Computed values

r²SCAN+D3(BJ) predicts that monoclinic C14H8Se2 [P21/c] (+2% biaxial strain parallel to (100), zero out-of-plane strain) has a hole conductivity effective mass (directional harmonic mean) of 3.162 m0.
DFT-r2SCAN predicts that orthorhombic Hg2 S6 Se1 Te1 Zn6 [Imm2] has a hole conductivity effective mass (directional harmonic mean) of 0.294 m0.
DFT-r2SCAN gives InAl3As2P2 [P3m1] (-1.5% uniaxial strain along [11-20], other dimensions held) a hole conductivity effective mass (directional harmonic mean) of 0.359 m0, a strain-induced change in total energy of 2.310 meV/atom and a uniaxial stress (tension positive) of -2.156 GPa.
DFT-PBEsol predicts that tetragonal Ba5 Bi2 O1 Se1 [P4/mmm] (in the unit cell of Ba5Bi2OTe) has a hole conductivity effective mass (directional harmonic mean) of 0.170 m0, a Voigt–Reuss–Hill shear modulus of 19.45 GPa, a VRH-averaged elastic modulus E of 48.23 GPa, an elastic modulus C11 of 62.49 GPa and an elastic modulus C12 of 16.48 GPa.
DFT-HSE06 gives hexagonal F3 Lu1 [P63/mmc] (remark: doubtful: two programs disagree under PBEsol) a hole conductivity effective mass (directional harmonic mean) of 2.244 m0.
DFT-r2SCAN predicts that TlCuBrI [P3m1] (remark: doubtful) has a hole conductivity effective mass (directional harmonic mean) of 0.719 m0.
r²SCAN+D3(BJ) predicts that cubic H4 Si1 [I-43m] (at a pressure of 1 GPa) has a hole conductivity effective mass (directional harmonic mean) of 1.075 m0.
TASK predicts that C10H15N3O8 [P1] (at 2 GPa) (remark: doubtful) has a hole conductivity effective mass (directional harmonic mean) of 3.621 m0.